compound, symmetry, theory, result
La4Sn2C, I4/mmm, r2SCAN, "band centre from the Fermi level (filled shells, Sn 5p) -1.34 eV; electrons per atom (filled shells, C 2p) 3.1; band centre from the Fermi level (filled shells, C 2p) -1.80 eV"
Y5BiSb4, R-3m, r2SCAN+rVV10, "band centre from the Fermi level (filled shells, Sb 5s) -9.17 eV; electrons per atom (filled shells, Sb 5p) 3.9; band centre from the Fermi level (filled shells, Sb 5p) -2.31 eV"
Hf2CSb, R-3m, r2SCAN, "band centre from the Fermi level (filled shells, Sb 5p) -3.50 eV"
MgCuSi2As4, I-4, r2SCAN, "band centre from the Fermi level (filled shells, As 4p) -2.80 eV"
Ca5In2Bi6, Pbam, r2SCAN+rVV10, "band centre from the Fermi level (filled shells, Bi 6p) -2.04 eV"
Zr2CTe, R3m, r2SCAN, "band centre from the Fermi level (filled shells, Te 5p) -4.23 eV"
Ce3ZnS6, Cmc21, r2SCAN, "band centre from the Fermi level (filled shells, S 3p) -2.62 eV"
La8Ge3Se4S, R-3m, r2SCAN+rVV10, "band centre from the Fermi level (filled shells, Ge 4p) -1.33 eV; electrons per atom (filled shells, Se 4p) 4.5; band centre from the Fermi level (filled shells, Se 4p) -3.97 eV; electrons per atom (filled shells, S 3p) 4.6; band centre from the Fermi level (filled shells, S 3p) -4.26 eV"
AlV2Te4, Fd-3m, r2SCAN+rVV10, "band centre from the Fermi level (filled shells, Te 5p) -2.80 eV"
Ba2MnNbS6, R-3m, r2SCAN, "band centre from the Fermi level (filled shells, S 3p) -2.80 eV"
Pu7AsBr12, R-3, r2SCAN+U, "band centre from the Fermi level (filled shells, As 4p) -2.88 eV; electrons per atom (filled shells, Br 4p) 5.3; band centre from the Fermi level (filled shells, Br 4p) -5.01 eV"
Y8ZnP3Te4, R-3m, r2SCAN+rVV10, "band centre from the Fermi level (filled shells, Te 5s) -12.29 eV; electrons per atom (filled shells, Te 5p) 4.6; band centre from the Fermi level (filled shells, Te 5p) -3.90 eV"
Pd5TeSe12, C2/m, r2SCAN+rVV10, "band centre from the Fermi level (filled shells, Se 4p) -3.42 eV"
CuGaTiTe3, P2_1/m, r2SCAN+rVV10, "band centre from the Fermi level (filled shells, Ti 3d) -2.47 eV; electrons per atom (filled shells, Te 5s) 1.8; band centre from the Fermi level (filled shells, Te 5s) -11.83 eV; electrons per atom (filled shells, Te 5p) 4.4; band centre from the Fermi level (filled shells, Te 5p) -3.38 eV"
copper germanium sulphide, P31m, r2SCAN, "band centre from the Fermi level (filled shells, S 3p) -4.87 eV"
La2Co3RuP4, P-4m2, r2SCAN, "band centre from the Fermi level (filled shells, Ru 4d) -2.92 eV; electrons per atom (filled shells, P 3p) 3.6; band centre from the Fermi level (filled shells, P 3p) -4.41 eV"